Simulation summary

formula; case; functional; remark; initial-state B 1s BE shift vs. pristine bulk (one atom at 3.4 Å from the defect center, highest-valued of 3 distinct environments there) [eV]; initial-state B 1s ΔBE referenced to the defect-free host (1 atom, distance to defect center 3.8 Å, algebraic minimum over 2 nonequivalent sites at that distance) [eV]; initial-state ΔE_B(B 1s) w.r.t. perfect crystal (one atom at r = 3.8 Å from defect center, higher-valued of 2 site types at this r) [eV]; initial-state B 1s core-level shift ΔE_B with respect to the perfect crystal for the atom at 3.9 Å from the defect centre [eV]
hexagonal BN; Si–Be complex (Si(B)–Be(B)), expt. lattice, Q = 0; DFT (r2SCAN); such values missed their lab check, which had only other elements; 0.98; -0.77; 1.01; 0.23